Computed values

Q: What does rVV10 give for monoclinic C3HClTe3 (#14) (at 6 gigapascals)?
A: The directional harmonic mean hole mass ⟨1/mh*⟩⁻¹ is 0.906 m0.

Q: What does r2SCAN+D4+SOC give for C6H6N2O2Te (P-1) (at 0.5 GPa)?
A: The directional harmonic mean hole mass ⟨1/mh*⟩⁻¹ is 2.051 m0.

Q: What does vdW-DF-C09 give for cubic RhHfLiGe (#216) (remark: doubtful)?
A: The directional harmonic mean hole mass ⟨1/mh*⟩⁻¹ is 0.618 m0.

Task: estimate the mBJ result for Cu3NbSe3Te (R3m).
Answer: directional harmonic mean hole mass ⟨1/mh*⟩⁻¹ 0.686 m0 and optical transition energy (median) 4.016 eV